Computed values

[DFT-HSE06] TaCs3O4 (I-42m): theoretical bandgap energy = 4.5 eV
[DFT-r2SCAN] HgRbBr3(001) (C2/m), 10.2 Å thick film: theoretical bandgap energy = 2.9 eV
[r2SCAN+SOC] Ru4WV5(110) (P4/mmm), 4.2 Å thick film: theoretical bandgap energy = 0.0 eV
[DFT-HSE06] HfTa2NbC4 (R3m), (11-20) surface, 6.3 Å film: theoretical bandgap energy = 0.0 eV
[LAK] Be2SrP2 (I4/mmm): theoretical bandgap energy = 1.1 eV
[DFT-PBEsol] Cu2CeLiP2 (P-3m1): theoretical bandgap energy = 0.0 eV
[SG4] CoPS(010) (P21/c), 5.3 Å thick film (remark: doubtful: the gap is so narrow that the bands may be crossed or inverted): theoretical bandgap energy = 0.1 eV [observed: bulk CoPS (pyrite-type derivative, tetragonal): band gap = 0.4 eV (298 K)]
[DFT-HSE06] Au2ScSi(001) (Cmcm), 6.9 Å thick film: theoretical bandgap energy = 0.0 eV
[DFT-PBEsol] CaRuPb2O6 (P21/c): theoretical bandgap energy = 0.0 eV
[HSEsol] Al2CuPd2Y3Mg(110) (Amm2), 7.5 Å thick film: theoretical bandgap energy = 0.0 eV
[HISS] BiSn3Au3(0001) (R-3), 12.1 Å thick film: theoretical bandgap energy = 0.0 eV
[HISS] RhPdAs (P4/nmm), (100) surface, 5.8 Å film: theoretical bandgap energy = 0.0 eV